First-principles data

Crystal	Space group	Case	Functional	Density of states within about 0.4 eV of the Fermi energy [states/eV per atom]
rhombohedral Ni1 Pd2 Sn4	R-3m, rhombohedral	antimony-on-tin substitution (7-fold site), 1 of 16 replaced	r²SCAN	0.372